DFT results

- free-standing monolayer 1H-MoS2 with a 21.8°, S-S-bonded 5-7 tilt boundary and one adsorbed Ru atom, at the site of strongest binding: r2SCAN+rVV10 (remark: the spin state depends on the k-mesh) Hirshfeld moment of Ru 0.71 μB, net spin moment 4 μB
- an isolated pair of neutral V and Ir atoms, lowest electronic state found, head-on collision, by centre-of-mass energy: scalar-relativistic LDA (remark: not checked against measurements) distance of closest approach (at 300 eV) 0.845 Å, distance of closest approach (at 1000 eV) 0.635 Å, distance of closest approach (at 3000 eV) 0.456 Å
- TaN (Fm-3m, #225), O randomly substituted for N, 2.9 defects per 100 lattice sites, i.e. 6% of the N sublattice, static lattice, directionally averaged: LDA + Kubo-Greenwood on PBEsol geometries (remark: not checked against measurements; unreliable and perhaps mostly an artifact, as the method gives even the perfect crystal a sizable resistivity; the perfect host distorts too; part may come from the host's own distortion) residual resistivity 35.9 μΩ cm, residual resistivity per defect concentration 12 μΩ cm per % of sites
- pair of neutral Na and Ar atoms in vacuum, best candidate found for the electronic ground state: scalar-relativistic r2SCAN highest occupied orbital energy (0.9 Å apart) -2.80 eV, highest occupied orbital energy (1 Å apart) -2.77 eV, highest occupied orbital energy (1.1 Å apart) -2.81 eV, highest occupied orbital energy (1.2 Å apart) -2.84 eV, highest occupied orbital energy (1.3 Å apart) -2.82 eV, highest occupied orbital energy (1.4 Å apart) -2.77 eV
- gaseous CaH2, name: calcium dihydride: binary-encounter-Bethe (BEB) theory on Hartree-Fock orbitals with an ωB97M-V threshold (remark: not checked against measurements) total electron-impact ionization cross section at 10 eV 0.729 Å², total electron-impact ionization cross section at 12 eV 1.90 Å², total electron-impact ionization cross section at 15 eV 3.29 Å², total electron-impact ionization cross section at 20 eV 4.72 Å², total electron-impact ionization cross section at 30 eV 5.83 Å², total electron-impact ionization cross section at 50 eV 5.89 Å²
- GaN, As incorporated on the N sublattice (As_N), charge +1, spin 1/2, about C1 symmetry, nucleus: Ga with 3 N at 1.92 to 1.93 Å and 1 As at 2.29 Å, 2.29 Å from the atom with the most spin: DFT-HSE06 (remark: the isotropic part lacks core polarization) isotropic ⁶⁹Ga hyperfine coupling a -48.3 MHz, axial ⁶⁹Ga hyperfine coupling b (A∥ = a + 2b) -1.74 MHz
- O atom transfer from adsorbed CH3O to the Al-terminated Al3Ti(110) surface, leaving CH3*: rev-vdW-DF2 (remark: this method missed its lab check) activation barrier from the adsorbed reactant 1.00 eV
- Si0.5Ge0.5(100), with OH on each dimer's Si and H on its Ge, on alternate sides of the row, O atom (in ClMoO2; bonded to Mo; accepting an H bond from O; one of 2 alike) of the adsorbed product of the step O-H* + MoO2Cl2 → O-MoO2Cl* + HCl, coverage 0.82 per nm²: r2SCAN ΔSCF on r2SCAN+rVV10 geometries (remark: not checked against measurements; one random arrangement of the alloy; the product may have lower forms; less sure, as electrons probably drifted into a level that the hole pulls down) core-level O 1s binding-energy shift (relative to O bonded to Mo in gaseous MoO2Cl2) -2.89 eV, final-state (screening) part of the O 1s shift (relative to O bonded to Mo in gaseous MoO2Cl2) -2.23 eV
- pair of neutral Sc and La atoms in vacuum, pair potential normalized to the Coulomb repulsion of the bare nuclei, lowest electronic state obtained: scalar-relativistic r2SCAN (remark: not checked against measurements; r2SCAN's free La atom has a configuration that isn't the lowest in CCSD(T)) screening function (1.6 Å apart) 0.00126, screening function (1.8 Å apart) 0.000504, screening function (2 Å apart) 7.29e-05, screening function (2.2 Å apart) -0.000129, screening function (2.4 Å apart) -0.000223
- MoF6 adsorbed on Ru(0001), with a quarter layer of O in hcp hollows (2×2), coverage 0.99 per nm², intact: rev-vdW-DF2 (remark: not checked against measurements; partly dissociated, with a bond stretched by over 18%) adsorption energy (negative if bound) -0.70 eV
- aqueous-phase Si–C scission by HF in the SiF3-CH2SiH3 cluster model of SiC or SiCO, associative pathway, 3 additional explicit waters, etchant concentration 1 mol/L: ωB97M-V/SMD//B3LYP-D4 (remark: this method missed its lab check) electronic energy of the reactant complex relative to the separated reactants -18.5 kJ/mol, electronic energy of the first transition state relative to the separated reactants (Si-F forms and H transfer) -9.9 kJ/mol, electronic energy of the intermediate relative to the separated reactants (adduct) -42.3 kJ/mol, electronic energy of the second transition state relative to the separated reactants (Si-O forms, Si-C breaks and 2 H transfers) 93.3 kJ/mol, electronic energy of the product complex relative to the separated reactants -123.7 kJ/mol
- an isolated pair of neutral Y and Hg atoms, lowest electronic state found, spin-unrestricted: scalar-relativistic r2SCAN expectation value of S² (1.4 Å apart) 3.76, expectation value of S² (1.5 Å apart) 3.76, expectation value of S² (1.6 Å apart) 3.76, expectation value of S² (1.8 Å apart) 3.76, expectation value of S² (2 Å apart) 3.76, expectation value of S² (2.2 Å apart) 3.76
- hydroxylated α-cristobalite SiO2(101) surface with a single-silanol density of 4.9 OH/nm², etch step (*NH)(*O)2SiF + HCl(g) → (*O)2SiClF···*NH2 (HCl adding across the Si-N back bond; NH in place of one of the site's O neighbours), 1.63 nm² surface cell: ωB97M-V//r2SCAN+rVV10 (remark: not checked against measurements) adsorption energy before reaction (negative if bound) -0.32 eV, reaction energy (from the separated reactants to the product) 0.34 eV, reaction energy (from the separated reactants to the product, at the best site found) 0.09 eV
- free-standing wurtzite (P6_3mc) ZnO(0001) slab with 6 cation layers, (2×2) surface cell of 36 Å², F⁻ added to the positive face and H⁺ to the negative face, 2 of each: r2SCAN+rVV10 (remark: not checked against measurements; sensitive to the arrangement of H) vacuum level at the polarization's positive face minus that at its negative face 2.09 eV
- the reaction Al(CH3)3Br* + ScBr2* → Al(CH3)2Br* + Sc(CH3)Br2* on Al/Sc-terminated Al3Sc(111): harmonic transition-state theory on rev-vdW-DF2 (remark: this method missed its lab check on barriers; an adsorbate has partly split; the saddle is only one stage's, and another may be higher; DFT didn't follow the whole path) log10 of the forward rate constant in s⁻¹ (200 °C, per site at unit coverages) 10.2, log10 of the forward rate constant in s⁻¹ (300 °C, per site at unit coverages) 10.6, log10 of the forward rate constant in s⁻¹ (400 °C, per site at unit coverages) 10.9
- Σ61 (954)[-111] symmetric tilt grain boundary in bcc Ta: DFT-r2SCAN (remark: not checked against measurements; may depend on the cell's size) work of separation to the crystal's plain, relaxed faces 4.99 J/m²
- elementary step MoONCl3* + H* → MoONCl2* + HCl* on β-Mo2N(001) with mixed Mo/N termination: RPBE//rev-vdW-DF2 (remark: this method puts whole depositions too far uphill) reaction energy (each species adsorbed separately) 0.05 eV
- regular Si-O bond near the interface of SiO2 on the polar faces of GaN, 1.3 Å into the amorphous SiO2 from interface 1, the Ga face, (0001), of GaN against SiO2, total charge 0, reaction: among the atoms of Si-O + H2, a step that breaks Ga-O and H-H and forms Ga-H and O-H: HISS (remark: one path at one site in one model; not checked against measurements) energy of the initial state relative to the neutral site alone and H2 in the gas 0.02 eV, energy of the final state relative to the neutral site alone and H2 in the gas 0.09 eV
- La,Mo-codoped polar orthorhombic ZrO2 (Pca2₁) with 6.25% La and 3.12% Mo on the cation sites, 0 GPa, Zr29La2MoO64 quasirandom supercell, single configuration, single domain, 1-axis on the long axis, 3-axis on the polarization vector as defined from cubic fluorite: DFT-r2SCAN (remark: not checked against measurements) piezoelectric constant d33 -2.1 pm/V, piezoelectric constant d31 -7.6 pm/V, piezoelectric constant d32 -3.1 pm/V, piezoelectric constant d15 -6.6 pm/V, piezoelectric constant d24 9.1 pm/V, piezoelectric constant d33,f of a clamped film (along c) -4.89 pm/V
- a-HfSiO4, reaction Si-O + H2 → Si-H + H-O of one molecule with one Si-O bond, at one 1.59 Å bond picked for a low transition state, with the attacked Si bonded to 4 O, and the leaving O to 1 Si and 1 Hf at an angle of 103° to the bond, with the molecule beside it, before it reacts: r2SCAN+rVV10 (remark: a learned potential made the glass) Bader charge of the attacked Si 3.23 e, Bader charge of the leaving O -1.46 e, Bader charge of the molecule's attacking H -0.01 e, Bader charge of the transferred H 0.02 e
- H atom transfer from adsorbed Nb(CH3)3Cl2 to the Si-terminated NbSi2(10-12) surface, leaving Nb(CH2)(CH3)2Cl2*: optB88-vdW//rev-vdW-DF2 (remark: the same calculation in rev-vdW-DF2 missed its lab check; the barrier may be too low, as DFT didn't follow the whole path) activation barrier from the adsorbed reactant 0.50 eV, energy of the transition state relative to the gas-phase reactant -1.07 eV
- gaseous VOF⁻, anion of: fluorooxovanadium: ωB97M-V//ωB97X-D3(BJ) ground-state spin multiplicity 4
- gas-phase reaction OsCp2 + NH3 → OsCp(NH2) + CpH: r2SCAN-D4//PBE0-D3(BJ) (remark: not checked against measurements; the saddle lies below the separated products; the barrier from the reactants' complex may be much higher) activation enthalpy at 298 K (one step, from separated reactants) 180.5 kJ/mol
- GaN in the NaCl (B1) structure containing 25% magnesium and 25% silicon on the metal sites, relaxed lattice parameters and positions (zero stress), one Ga24Mg12Si12N48 SQS, no configurational averaging: r2SCAN+rVV10 volume per cation site 18.08 Å³